DFT results

Task: estimate the PBEsol on HSE06 geometries result for a Sn<sub>Hf</sub>-N<sub>O</sub> pair in monoclinic HfO<sub>2</sub> (space group P2<sub>1</sub>/c) (charge 0, spin 1/2, on the O site with 3 Hf at a mean 2.08 Å, about C1 symmetry, nucleus: Hf with 6 O at 2.03 to 2.23 Å and 1 N at 2.16 Å, 2.16 Å from the atom with the most spin) (remark: this charge is never the stable one; the isotropic part lacks core polarization).
Answer: Hf-177 isotropic HFCC -20.9 MHz and ¹⁷⁷Hf dipolar HFC A<sub>dip</sub> (A∥ = A<sub>iso</sub> + 2A_dip) -0.74 MHz

Q: What does hybrid DFT (HSE06) give for S<sub>O</sub> in ordered Hf<sub>0.5</sub>Zr<sub>0.5</sub>O<sub>2</sub> (space group Pc) (polar orthorhombic phase, Hf and Zr in alternate (001) planes, charge +1, spin 1/2, on the O site with 2 Hf and 1 Zr at a mean 2.11 Å, about C1 symmetry, nucleus: Hf with 6 O at 2.03 to 2.25 Å and 1 S at 2.37 Å, 2.37 Å from the atom with the most spin) (remark: this charge is never the stable one; the isotropic part lacks core polarization)?
A: The Hf-177 isotropic HFCC is -14.1 MHz and the ¹⁷⁷Hf dipolar HFC A<sub>dip</sub> (A∥ = A<sub>iso</sub> + 2A_dip) is -0.71 MHz.